DFT results

According to r2SCAN+rVV10 with HSE06 band edges, RbPrSe2(0001) with a PtSe2(0001) overlayer (remark: this method failed a lab check: a barrier's change between two metals on one substrate; 4f levels left out) has an n-SBH of 2.44 eV and a p-SBH of 0.0744 eV.